| Formula | Symmetry | System | Functional | Remark | Surface energy [J/m2] |
|---|---|---|---|---|---|
| AsSb3Sc6Se2(010) | No. 12 | 17.7 Å slab | PET-OMat-S (machine-learned potential) | - | 0.83 |
| NiCu3Al | R3m | (11-20) surface, 9.1 Å film | EAM (force field) | - | 1.59 |
| Co-Ni-Cu compound CoNi3Cu2 | No. 156 | (11-20) facet, 3.7 Å slab | HSE06 | doubtful: it includes the strain energy of another functional's geometry | 1.59 |
| Sr-Sc-Sn compound SrScSn | No. 129 | (100) facet, 9.5 Å slab | PET-OMAD-S (machine-learned potential) | - | 0.81 |
| titanium tantalum carbide TiTaC2 | No. 164 | (10-10) facet, 6.3 Å slab | r2SCAN | - | 3.91 |
| magnesium gold antimonide MgAuSb | No. 216 | (110) facet, 6.8 Å slab | SevenNet-l3i5 (machine-learned potential) | - | 0.41 |
| ordered SrS0.25Se0.75(010) | No. 13 | 8.7 Å slab | vdW-DF3-opt1 | doubtful: it includes the strain energy of another functional's geometry | 0.86 |
| Sr-Zn-Sn compound SrZn2Sn2 | No. 11 | (100) facet, 14.0 Å slab | r²SCAN+rVV10 | - | 0.78 |
| ordered LaNiAs0.5P0.5(11-20) | No. 187 | 8.1 Å slab | GAM | doubtful: it includes the strain energy of another functional's geometry | 0.93 |
| nickel silver silicide Ni2AgSi | No. 123 | (110) facet, 9.7 Å slab | SevenNet-l3i5 (machine-learned potential) | - | 1.06 |
| CNb2Si(11-20) | No. 194 | 8.0 Å slab | vdW-DF2 | doubtful: it includes the strain energy of another functional's geometry | 1.99 |
| Cu2S4SiSr(100) | No. 121 | 15.3 Å slab | HSE06 | - | 0.37 |